r²SCAN gives SiSn2 (P-3, trigonal) a density of 4.93 g/cm³, an energy above competing phases of 60 meV/atom, a cohesive energy of 3.67 eV/atom and a states at Fermi level of 0.14 per eV per atom.

r²SCAN gives K2MgO4Si (C222_1, orthorhombic) a density of 2.70 g/cm³, an energy above competing phases of 10 meV/atom and a cohesive energy of 5.09 eV/atom.

r²SCAN with independent particles and HSE06's gap gives CaBe(CO3)2 (C2221) (gap: HSE06, wavelength: 589, thickness: 500) a spread of the onset of absorption between polarisations of 0.30 eV, an absorption coefficient at 589 nm of 0.00 per μm, a limiting solar efficiency of a film 500 nm thick of 0.0 %, an electronic permittivity by independent particles of 2.32 and a Abbe number of 64.7.

r²SCAN predicts that the (21-30) surface of LaAg3Sc2O6 (P63/mcm) has a surface energy of 0.82 J/m2.

r²SCAN+rVV10 predicts that GeSe4Te (P2_1/m, monoclinic) has a net magnetic moment of 0.00 μB/atom.

r²SCAN+rVV10 predicts that Al3O6Sb (P-31m, trigonal) has a formation energy of -2.64 eV/atom.

r²SCAN predicts that Lu2Ru10Sn5Ta2Ti (I4/mmm, tetragonal) has a volume of 16.2 Å³/atom.

r²SCAN+U predicts that Fe4NiO8Zn (F-43m, cubic) has a formation energy of -1.59 eV/atom.

HSE gives O9Pa2Sn4 (I4/m, tetragonal) a computed band gap of 3.27 eV.

r²SCAN gives Al2LaV (R-3m, rhombohedral) a net magnetic moment of 0.00 μB/atom.

r²SCAN+U predicts that BiCs2Cu3F11 (Cm, monoclinic) has a largest atomic moment of 0.81 μB, a magnetisation of 0.00 T and a lead of parallel spins over the best other order of -23.9 meV per magnetic atom.

r²SCAN+rVV10 predicts that Cr2Se5Si (P-1, triclinic) (remark: the magnetic order is undecided) has a largest atomic moment of 3.02 μB, a magnetisation of 0.38 T and a lead of parallel spins over the best other order of 0.0 meV per magnetic atom.